First-principles data

With DFT (r2SCAN), we obtain for Zr2BS (space group P6_3/mmc, no. 194) a volume-normalised absorption cross-section of a small spherical particle in water over 400–700 nm of 15 μm²/μm³ and a volume-normalised absorption cross-section of a small spherical particle in water over 700–1350 nm of 7.1 μm²/μm³. With DFT (r2SCAN), we obtain for Ca3Pt4In7 intermetallic (space group C2/m, no. 12) a volume-normalised absorption cross-section of a small spherical particle in water over 400–700 nm of 23 μm²/μm³ and a volume-normalised absorption cross-section of a small spherical particle in water over 700–1350 nm of 3.9 μm²/μm³. With DFT (r2SCAN), we obtain for Sc2NiZnC (space group P4/mmm) a volume-normalised absorption cross-section of a small spherical particle in water over 400–700 nm of 19 μm²/μm³ and a volume-normalised absorption cross-section of a small spherical particle in water over 700–1350 nm of 9.8 μm²/μm³. With DFT (r2SCAN), we obtain for rock-salt tin monophosphide a volume-normalised absorption cross-section of a small spherical particle in water over 400–700 nm of 7.5 μm²/μm³ and a volume-normalised absorption cross-section of a small spherical particle in water over 700–1350 nm of 6.9 μm²/μm³. Calculations on Bi2SbSe4 (space group C2/m) with r2SCAN+rVV10 yield a volume-normalised absorption cross-section of a small spherical particle in water over 400–700 nm of 9.6 μm²/μm³ and a volume-normalised absorption cross-section of a small spherical particle in water over 700–1350 nm of 3.3 μm²/μm³. With DFT (r2SCAN), we obtain for MnRuAl2 intermetallic (space group P4/mmm, no. 123) a volume-normalised absorption cross-section of a small spherical particle in water over 400–700 nm of 13 μm²/μm³ and a volume-normalised absorption cross-section of a small spherical particle in water over 700–1350 nm of 4.1 μm²/μm³. Calculations on YZr2Rh intermetallic (space group Immm, no. 71) with DFT (r2SCAN) yield a volume-normalised absorption cross-section of a small spherical particle in water over 400–700 nm of 16 μm²/μm³ and a volume-normalised absorption cross-section of a small spherical particle in water over 700–1350 nm of 4.8 μm²/μm³. With DFT (r2SCAN), we obtain for Hf2NbSi2 (space group P4/mbm) a volume-normalised absorption cross-section of a small spherical particle in water over 400–700 nm of 13 μm²/μm³ and a volume-normalised absorption cross-section of a small spherical particle in water over 700–1350 nm of 5.5 μm²/μm³. Calculations on La4MgAg intermetallic (space group P4/mmm, no. 123) with DFT (r2SCAN) yield a volume-normalised absorption cross-section of a small spherical particle in water over 400–700 nm of 20 μm²/μm³ and a volume-normalised absorption cross-section of a small spherical particle in water over 700–1350 nm of 4.7 μm²/μm³. With DFT (r2SCAN), we obtain for GdB2C2 (space group P4/mbm, no. 127) a volume-normalised absorption cross-section of a small spherical particle in water over 400–700 nm of 20 μm²/μm³ and a volume-normalised absorption cross-section of a small spherical particle in water over 700–1350 nm of 17 μm²/μm³. Calculations on titanium aluminide (space group I4_1/amd, no. 141) with DFT (r2SCAN) yield a volume-normalised absorption cross-section of a small spherical particle in water over 400–700 nm of 16 μm²/μm³ and a volume-normalised absorption cross-section of a small spherical particle in water over 700–1350 nm of 4.9 μm²/μm³. With DFT (r2SCAN), we obtain for Ir2Ga5 intermetallic (space group C2/c, no. 15) a volume-normalised absorption cross-section of a small spherical particle in water over 400–700 nm of 9.9 μm²/μm³ and a volume-normalised absorption cross-section of a small spherical particle in water over 700–1350 nm of 3.4 μm²/μm³.